First-principles data

Sr4As2O [I4/mmm] / DFT-PBE / lowest optical-branch frequency at the BZ center (negative for an imaginary mode) 28.50 1/cm
Zr3HfSe8 [P-3m1, no. 164], (0001) in-plane biaxial strain of +0.8% / PET-OMat-S+D3(BJ) (machine-learned potential) / lowest optical-branch frequency at the BZ center (negative for an imaginary mode) 64.17 1/cm
SnZrPb2O6 [Pmm2, no. 25] / MACE-MPA-0 (machine-learned potential) / lowest optical-branch frequency at the BZ center (negative for an imaginary mode) -67.19 1/cm
Nb3HfC2N2 [P-6m2, no. 187] / DFT-r2SCAN / lowest optical-branch frequency at the BZ center (negative for an imaginary mode) 95.75 1/cm